* BiSbTe₃ (No. 156): HSE06 (remark: without spin-orbit coupling) calculated VBM–CBM gap 0.79 eV
* HfSnO4 (Cmmm), interstitial H: the study of a defect (r2SCAN, against HSE06's band edges, with one trapped carrier's self-interaction removed) E_form (mid-gap Fermi level, growth conditions favoring the defect) 0.18 eV
* LuRu₂Si₂ (No. 139): r²SCAN mean E_vac for a set of vacancies 2.96 eV
* Ca2Pd2Sb (Fdd2): r²SCAN modulus of rigidity (G) 24 GPa, Young's modulus 64 GPa
* Ta₃WNi₂N (No. 141), (101) surface, spin polarisation off: r²SCAN surface formation energy 2.89 J/m^2
* Nd₅NSe₄ (No. 12), (10-1) surface: GGA-PBEsol surface formation energy 0.60 J/m^2
* Cr₂ZrTe₄ (No. 12): r2SCAN+rVV10 modulus of rigidity (G) 33 GPa, Young's modulus 82 GPa
* Sc17HfZr7Al15C32 (Cm): r²SCAN magnetic moment 0.00 μB per atom
* Al3Si2AsS2 (P3m1), (0001) surface: r²SCAN surface formation energy 0.04 J/m^2
* Ti3P-type Ta₃Si: r²SCAN magnetic moment 0.00 μB per atom
* GaRhSe₃ (No. 160), (0001) surface: r2SCAN+rVV10 (remark: may be polar) surface formation energy 0.25 J/m^2
* Ti₂Cu₂GeSi (No. 107): r²SCAN magnetic moment 0.00 μB per atom
* rhombohedral KNbO₃ (No. 160): the study of doping limits (r2SCAN, against HSE06's band edges) p-type dopability limit above the valence band edge 1.13 eV, CBM energy minus n-type Fermi-level pinning energy -0.94 eV
* B-V2O5 (C2/c): r2SCAN+U ΔHf -2.25 eV/atom; vs experimental value: V2O5 (Pmmn): formation enthalpy -1550.2 kJ/mol (298 K)
* Mg₂RhGa (No. 225), (331) surface: r2SCAN+rVV10 surface formation energy 0.99 J/m^2
* W4Mo5Se6S36 (P3), start: r²SCAN: GW (G0W0 from r2SCAN) calculated VBM–CBM gap 2.48 eV